wurtzite MgTe, +0.8% biaxial strain in the (11-20) plane | PBE | unit-cell edge length a: 4.626 Å | cell length c: 7.559 Å | density: 3.630 g/cm^3 | mean nearest-neighbor separation: 2.821 Å | shortest Te–neighbor distance in the first coordination shell: 2.821 Å | longest center-to-vertex distance in the Te coordination polyhedron: 2.834 Å [measured: unstrained MgTe (wurtzite, P63mc): a = 4.529, c = 7.345 Å, density 3.85 g/cm³]
Y2InGaO6 (P-6m2), at 6 GPa | LDA | reciprocal of the direction-averaged inverse hole effective mass: 1.095 m₀
ilmenite-type LiAsO3, -1.6% biaxial strain in the (0001) plane | PBEsol | frequency of the lowest Γ-point optical mode (negative values denote imaginary frequencies): 202.6 cm⁻¹ | average ε_∞: 3.562 | long-wavelength refractive index n_∞ averaged over polarisation directions: 1.887 | signed birefringence (n_ε − n_ω): -0.205
BaCaZr2O6 (P4/mmm), on the lattice of BaSrZr2O6 | SevenNet-l3i5 (machine-learned potential) | G_Hill: 71.01 GPa | Hill-averaged Young's modulus: 183.1 GPa | elastic modulus C11: 288.7 GPa | elastic modulus C12: 76.81 GPa | elastic modulus C13: 70.88 GPa | elastic modulus C33: 290.9 GPa
Sn2Si3Ge5 (I-4m2) | GFN1-xTB (tight binding) | cell volume per atom: 25 Å^3/atom
Ir4Pd4GeSi7 (Pm), +1.5% shear strain between [010] and [001] | SCAN | density of states N(E) averaged over approximately E_F ± 0.4 eV: 0.215 states/eV per atom
CsInHf2O6 (P4/mmm) | PBE | density: 8.152 g/cm^3 | mean nearest-neighbor separation: 2.213 Å | unit-cell edge length a: 4.176 Å | cell length c: 8.183 Å | average nearest-neighbor distance at the 12-coordinate In site: 2.780 Å
Cu3TaSe4 (P-43m) | PET-OMAD-S+D3(BJ) (machine-learned potential) | cell volume per atom: 20 Å^3/atom
TiMoGe2 (P-6m2), +0.8% biaxial strain in the (0001) plane | r2SCAN | density of states N(E) averaged over approximately E_F ± 0.2 eV: 0.593 states/eV per atom | average Fermi velocity: 3.794 10⁵ m/s | strain energy per atom: 0.666 meV atom⁻¹ | average in-plane stress (tensile positive): 0.830 GPa
tetragonal SrHfO3 | PBEsol | ΔE (vs. Pnma phase): 6.20 meV atom⁻¹
parascandolaite (KMgF3), +3% biaxial strain in the (001) plane, other dimensions held | PET-OMAD-S (machine-learned potential) | strain energy per atom: 11.44 meV atom⁻¹ | average in-plane stress (tensile positive): 4.436 GPa
Sn3GeO8 (Immm), +1.5% biaxial strain in the (100) plane | TPSS | reciprocal of the direction-averaged inverse hole effective mass: 1.415 m₀
WMo3N4 (P3m1), P3m1 order with 6% unlike pairs | PBEsol | calculated band gap E_g: 0.0 eV
Ti2Ag (I4/mmm), +3% uniaxial strain along [110] | EAM (force field) | cell volume per atom: 18 Å^3/atom
L12 Fe3Ni | SevenNet-0 (machine-learned potential) | v_L (polycrystal): 5.176 km/s | aggregate shear-wave velocity V_S: 2.062 km/s | Debye temperature from elastic constants: 307.3 K
TaNbO5 (P2_1/m), -3.6% uniaxial strain along [010] | PBEsol | calculated E_g (direct): 2.822 eV
TiSiO4 (Cmmm) | revPBE (remark: without LO-TO splitting) | highest phonon wavenumber at q = 0 (without LO–TO splitting): 821 cm⁻¹
HfSi (Cmmm), on the lattice of TiSi | PBEsol | frequency of the lowest Γ-point optical mode (negative values denote imaginary frequencies): 176.6 cm⁻¹
Mn3Ir (P6_3/mmc) | LDA | cell volume per atom: 11 Å^3/atom
TiMo3 (R-3m) | PBE | cell volume per atom: 16 Å^3/atom
AuAgSn2 (P3m1) | optB88-vdW | density of states N(E) averaged over approximately E_F ± 0.4 eV: 0.361 states/eV per atom
HfSi2Ge3 (Cm) | PBE (remark: without LO-TO splitting) | highest phonon wavenumber at q = 0 (without LO–TO splitting): 387 cm⁻¹
In2Ga3Sb5 (I-4m2), +1.6% biaxial strain in the (001) plane | vdW-DF-cx | average in-plane stress (tensile positive): 0.980 GPa
LiCuO2 (R-3m) | LDA (VWN) (remark: not the ground state; doubtful: it includes the strain energy of another functional's geometry) | ΔE (vs. C2/m phase): 105.7 meV atom⁻¹